* 3-atom Mo cluster on TiN(111) terminated by a complete F layer at the positions of the next N layer: r²SCAN+rVV10 (remark: an idealized termination; this method missed its lab check; reactions weren't searched for, so a lower one may exist) energy of the surface-bond-breaking configuration relative to the lowest-energy intact configuration -2.99 eV
* Ru_6 supported on bare W2N(001) with the tetragonal β-Mo2N structure: GGA-PBEsol (remark: the surface is metastable, as it has a lower form; the same calculation in r2SCAN+rVV10 missed its lab check; reactions weren't searched for, so a lower one may exist) energy of the surface-bond-breaking configuration relative to the lowest-energy intact configuration -2.18 eV
* titanium cluster (n = 3) on a monolayer MoS2 support: r²SCAN+rVV10 (remark: this method missed its lab check; reactions weren't searched for, so a lower one may exist) energy of the surface-bond-breaking configuration relative to the lowest-energy intact configuration -2.74 eV
* a 4-atom Ir cluster on bare β-Mo2N(001): GGA-PBEsol (remark: the same calculation in r2SCAN+rVV10 missed its lab check; reactions weren't searched for, so a lower one may exist) energy of the surface-bond-breaking configuration relative to the lowest-energy intact configuration -1.53 eV